Computed values

the gas-phase reaction TaF4(NHMe) → TaF4 + NHMe by a collision-limit estimate on PBE0-D3(BJ) (remark: not checked against measurements) => maximum possible log10 k∞ at 200 °C, k∞ in s⁻¹ -21.9, maximum possible log10 k∞ at 300 °C, k∞ in s⁻¹ -14.7, maximum possible log10 k∞ at 400 °C, k∞ in s⁻¹ -9.7
CH3CH(CH)NCH adsorbed on Al/Co-terminated CoAl(110) by rev-vdW-DF2 => shortest C–Co bond length between adsorbate and surface 1.91 Å, shortest N–Al bond length between adsorbate and surface 1.88 Å, shortest N–Co bond length between adsorbate and surface 1.99 Å, shortest C–Al bond length between adsorbate and surface 2.14 Å, largest C-N bond length inside the adsorbate 1.48 Å, largest C-C bond length inside the adsorbate 1.55 Å
electron-induced dipolar dissociation of gaseous MgBr(OH) into MgBr⁺ and OH⁻ by r2SCAN-D4//ωB97X-D3(BJ) (remark: not checked against measurements) => 0 K thermochemical limit for the reaction 10.51 eV
Ru(H2PO4)(H2O)5²⁺ (aq), octahedral, doublet, ligand bound by 1 phosphoryl O, protonated at phosphoryl O ×2; ligand, in any protonation state: phosphate by ωB97M-V/SMD//B3LYP-D4 with no outer waters => IAO charge on Ru 1.43 e, Σq_IAO over the H2PO4 ligand -0.52 e, average IAO charge per water ligand 0.22 e, IAO charge on the most positive H 0.455 e, Ru atomic spin density 0.92